We ran HSE12s on TaNbMo8 (space group Cmmm) and found that its density of states N(E) averaged over approximately EF ± 0.4 eV is 0.379 states/eV per atom and its TaMo4–NbMo4 mixing energy (I4/mmm endmembers as reference) is 0.027 meV atom⁻¹.

When MnSnNi10 (space group C2/m) is calculated with SOGGA, the density of states N(E) averaged over approximately EF ± 0.4 eV is 1.244 states/eV per atom, the spin polarisation of the electronic states near the Fermi level is -24.77 % and the largest atomic spin magnetic moment is 3.164 μB.